Calculated properties

hexagonal Zn3Ni2Ca (space group P6/mmm, No. 191)
functional: r²SCAN
bulk modulus K: 98 GPa

half-Heusler BiNiY
functional: r²SCAN
bulk modulus K: 88 GPa